Computed values

Q: What does PBEsol give for In incorporated on the C sublattice (InC) in 4H-SiC (P6₃mc) (4H, C(h) site, charge state +2, 3 unpaired electrons) (remark: its small supercell probably lowers the symmetry; from a small supercell, whose images affect the defect strongly)?
A: The minimum principal value of the onsite force-constant tensor Φ_ii of the indium atom is 15.7 eV/Å², the In self-force constant in the principal direction of intermediate stiffness is 15.8 eV/Å² and the maximum principal value of the onsite force-constant tensor Φ_ii of the indium atom is 15.8 eV/Å².

Task: estimate the LAK on r²SCAN geometries result for an O atom (bonded to 1 In, 1 Ga and 2 Zn; 3.28 Å from the defect) at interstitial H (charge -1; as a hydroxyl; nearest metals Zn at 2.5 Å, Zn at 2.5 Å, In at 2.6 Å, Ga at 2.7 Å and Ga at 2.9 Å) in low-density non-crystalline InGaZnO₄ (mass density 5.53 g/cm³) (remark: such values missed their lab check; a learned potential made the glass; metals trap two of the electrons, and in HSE06 such forms are almost never as stable as charge +1).
Answer: nuclear quadrupole coupling constant C_Q of ¹⁷O -3.16 MHz

Task: estimate the PBEsol (partly with r²SCAN force constants) + T-matrix and Boltzmann transport result for Si on Sb's site in AlSb (F-43m) (charge -1, no free-carrier scattering, 1e20 defects/cm³) (remark: the same calculation in r2SCAN missed its lab check on dopants that give free carriers).
Answer: lattice thermal conductivity at 300 K with defect scattering from the mass difference only 27.7 W m⁻¹ K⁻¹

Q: What does rev-vdW-DF2//r²SCAN+rVV10 give for the ligand transfer O* + CCl4 → O-CCl3* + Cl*, which hands Cl to a top Si atom (originally bonded to 4 O) on amorphous SiO2 with 1.4 free OH per nm² (1.45 nm² cell) (remark: not checked against measurements; one patch of a glass that a learned potential made; the saddle may be that of another motion; the site is in a strained three-membered ring; the surface is metastable, as it has a lower form)?
A: The energy barrier from the adsorbed state is 2.18 eV, the transition-state energy relative to the separated reactants is 1.70 eV, the energy barrier for the back reaction is 3.09 eV and the highest overall barrier between any state and a later state on the energy profile is 2.18 eV.

Task: estimate the r²SCAN+rVV10 result for the reaction WF5* → WF4* + F* (further dissociation; following WF6 → WF5* + F*; the grafted W is bonded to four Mo of the surface) on unpassivated Mo(110) surface (surface supercell of 1.12 nm²).
Answer: ZPVE correction to the activation barrier 0.00 eV and ΔE_ZPE of the reaction -0.02 eV

Q: What does r²SCAN give for an O atom (bonded to 4 In; 3.54 Å from the defect) at an O vacancy holding two H (charge 0; as two H on metals; the missing O was bonded to 3 In; nearest metals In at 2.0 Å, In at 2.2 Å, In at 2.5 Å, Zn at 2.6 Å and In at 3.6 Å) in amorphous In-Ga-Zn oxide (In:Ga:Zn = 3:1:1) (remark: such values missed their lab check; a learned potential made the glass; the sign means little, as η is near 1)?
A: The nuclear quadrupole coupling constant C_Q of ¹⁷O is -2.42 MHz and the quadrupolar asymmetry is 0.93.

Task: estimate the PBE0-D3(BJ)//ωB97X-D3(BJ) result for gaseous CuBr2 (name: copper dibromide).
Answer: vertical IP 10.11 eV

Task: estimate the optB88-vdW//r²SCAN+rVV10 result for the reaction Mo(NMe2)4 → Mo(NMe2)3* + NMe2* (Mo(NMe2)4 = tetrakis(dimethylamido)molybdenum) at a full inhibitor layer of butanethiol (bound by BuSH → C4H9* + S* + ½ H2; 2.7 per nm²) on clean (110) facet of W (supercell area of 1.48 nm²) (remark: not checked against measurements; an unconfirmed saddle; the inhibitors move aside, over an unknown barrier).
Answer: transition-state energy relative to the separated reactants 0.24 eV, reaction barrier from the adsorbed state 1.43 eV and change in transition-state energy due to the inhibitor (inhibited − uninhibited, most favorable site on each) 4.41 eV